{"compound": "BeCu4S5", "space_group": "R3m", "system": "+1% biaxial strain in the (11-20) plane", "method": "MACE-MPA-0 (machine-learned potential)", "cell volume per atom [Å^3/atom]": 17}
{"compound": "ScTaO4", "space_group": "P21, no. 4", "system": "shear strain of +1.5% between the [100] and [010] directions", "method": "r2SCAN meta-GGA", "calculated band gap [eV]": 3.6}
{"compound": "SrZn4Ge3", "space_group": "P4/mmm, no. 123", "method": "r2SCAN+D3(BJ)", "calculated band gap [eV]": 0.0}
{"compound": "BaPd4O8", "space_group": "R-3m, no. 166", "method": "GGA-PBEsol", "heat of formation [eV atom⁻¹]": -0.8}